Calculated properties

Q: What does HSE06-D3(BJ)//r²SCAN+rVV10 give for the reaction H* + H* → H2(g) (recombinative desorption) at the two atoms of one dimer (Si-H and Si-H) on otherwise clean silicon (001)-2×1 surface with one carbon atom just beneath the site (2.36 nm² cell) (remark: r2SCAN+rVV10 missed its lab check on barriers; a lower path may exist)?
A: The forward activation energy is 2.60 eV and the energy barrier of the reverse surface reaction, from adsorbed products is 0.42 eV.

Task: estimate the ωB97M-V//r²SCAN+rVV10 result for the reaction O-H* + Hf(MeCp)2Me(OMe) → O-Hf(MeCp)Me(OMe)* + MeCpH (first ligand exchange) on α-cristobalite SiO2(101) with single silanols (one OH per surface Si) at 4.9 per nm² (1.63 nm² cell) (remark: r2SCAN+rVV10 missed its lab check on barriers).
Answer: forward reaction barrier from the adsorbed state 1.30 eV, apparent barrier referenced to separated reactants 0.05 eV, energy barrier of the reverse surface reaction, from adsorbed products 0.93 eV and overall barrier height, largest energy difference between any state and a later, higher one, counting desorption 1.32 eV